Within DFT (PBE), GaScIn2N4 (space group P1) is found to have a mean Sc–neighbor distance (4 nearest neighbors) of 2.107 Å.